Computed values

MoFeAl (space group I4mm)
functional: LAK
near-Fermi-level density of states (DOS, window half-width ≈ 0.2 eV): 0.677 states/eV per atom
average electron speed at the Fermi level: 3.060 10⁵ m/s

Sn4Au (space group Ccce, no. 68), -1.2% [001] uniaxial strain
functional: DFT (LDA)
near-Fermi-level density of states (DOS, window half-width ≈ 0.2 eV): 0.412 states/eV per atom
longitudinal stress in uniaxial tension (+) or compression (−): -1.213 GPa